Computed values

## cadmium indate in I41/amd, tetragonal, point defect Ca_Cd, 1/4 substitution
LDA results
remark: doubtful: it includes the strain energy of another functional's geometry
substitution energy: -4.16 eV